Computed values

- MnP-type NiGe: AM05 density of states within about 0.2 eV of the Fermi level 0.291 states/eV per atom
- GeS, sheet: DFT-PBE computed band gap 1.7 eV
- Ta3Si (P42/n): r2SCAN+SOC density of states within about 0.4 eV of the Fermi level 0.545 states/eV per atom
- monoclinic Pt8Ge3Si5 (#6): DFT (LDA) volume 15 Å³/atom
- InB4P5 (Cm): DFT-PBEsol mean distance from the In site to its 4 nearest neighbours 2.435 Å
- Hf2NbCr2N5 (R3m), -3% biaxial strain in the (0001) plane, other dimensions held: MACE-MPA-0 (machine-learned potential) energy relative to the unstrained cell 37.04 meV/atom, mean in-plane stress, positive in tension -20.52 GPa
- Ge2Si (P3m1): DFT (r2SCAN) computed smallest direct gap 1.052 eV
- orthorhombic PdNiGe2 (#31): LAK density of states within about 0.2 eV of the Fermi level 0.283 states/eV per atom
- tetragonal TlCuTiN2 (#115): DFT (LDA) density of states within about 0.2 eV of the Fermi level 0.209 states/eV per atom
- rhombohedral Mg5S4Te (#160): hybrid DFT (HSE06) computed smallest direct gap 2.043 eV
- monoclinic HfCoNi2Si4 (#6): DFT-PBE energy of formation -0.5 eV/atom
- Ba2SrTi3O9 (Cmmm), +3% biaxial strain in the (001) plane: DFT-PBEsol (remark: doubtful) hole mass (harmonic mean over directions) 1.183 m_e
- trigonal HfWVC3 (#164), P-3m1 chemical order, 0% hetero-pairs: DFT-PBE energy of formation -0.4 eV/atom
- trigonal TiSiC2 (#156), uniaxial strain ε = -1% along [0001]: DFT-PBEsol lattice constant a 3.250 Å, lattice constant c 5.006 Å, density 3.625 g/cm³, mean distance to the nearest neighbour 1.911 Å, shortest distance from C to its first shell of neighbours 1.877 Å, longest distance from C to its first shell of neighbours 2.107 Å
- monoclinic SnSi7C5Ge3 (#6), (010) biaxial strain, ε = -0.75%: DFT-PBEsol lattice constant a 6.085 Å, lattice constant b 3.183 Å, lattice constant c 11.37 Å, density 4.567 g/cm³, mean distance to the nearest neighbour 2.010 Å, shortest distance from Ge to its first shell of neighbours 2.265 Å
- D019 WCo3 (P63/mmc): PW91 computed band gap 0.0 eV
- tetragonal Ba2HfPbO6 (#123): DFT-PBEsol (remark: doubtful) hole mass (harmonic mean over directions) 0.834 m_e
- monoclinic Mo2F5 (#15): DFT (r2SCAN) (remark: not the ground state; doubtful) hole mass (harmonic mean over directions) 1.896 m_e
- orthorhombic NaCdHBr2 (#47), at p = 5 GPa: DFT-PBE volume 20 Å³/atom
- monoclinic AlB3N3P (#8): GFN1-xTB (tight binding) shear modulus (Hill average) 69.91 GPa, Young's modulus (Hill average) 181.9 GPa, Poisson's ratio (Hill average) 0.301, longitudinal speed of sound in a polycrystal 9.586 km/s, transverse speed of sound in a polycrystal 5.116 km/s
- Zn2Sn3O8 (C2/m): DFT-PBEsol mean electron mass 0.23 m_e
- NbMo2 (P-3m1), +1.5% shear strain between [1-100] and [0001]: DFT-PBE (remark: without LO-TO splitting) top optical phonon 233 cm-1
- hexagonal HfZrN2 (#187): MS2 density of states within about 0.2 eV of the Fermi level 0.266 states/eV per atom
- La2Ti2O7 (Cmc21), -1% biaxial strain in the (010) plane: DFT-PBEsol lattice constant a 3.853 Å, lattice constant b 25.62 Å, lattice constant c 5.473 Å, density 5.968 g/cm³, mean distance to the nearest neighbour 1.965 Å, shortest distance from La to its first shell of neighbours 2.382 Å; vs experimental value: unstrained La2Ti2O7 (P21): density 5.6 g/cm³